Simulation summary

SrBeTh2N4 (space group Cmcm) by r2SCAN shifted to the HSE06 gap => refractive index at 589 nm for light polarized along a 2.71, n (E ∥ b, λ = 589 nm) 2.63, refractive index nc at 589 nm 2.59